Calculated properties

crystal	space group	case	method	remark	result
ZnGeCSe	I2$_{1}$2$_{1}$2$_{1}$, orthorhombic	+4.5% (100) biaxial strain, out-of-plane dimension fixed	PBEsol	doubtful: the gap is so narrow that the bands may be inverted	hole conductivity effective mass (directional harmonic mean) 0.086 mₑ
Cd$_{6}$S$_{5}$Se	Cm, monoclinic	+1% isotropic strain within the (001) plane	Stillinger-Weber (force field)	-	strain energy per atom 1.850 meV/atom; mean in-plane normal stress in the tension-positive convention 1.181 GPa
PbCrO$_{3}$	Pm$\bar{3}$m, cubic	-	HSE06	not the ground state	net magnetic moment μ 0.4 μB per atom
V2GaN	P63/mmc	+1% uniaxial strain along [0001]	PBEsol	-	mean density of states in a window of roughly ±0.2 eV centred on E$_{F}$ 0.790 states/eV per atom; strain energy per atom 0.817 meV/atom; tension-positive uniaxial stress 2.075 GPa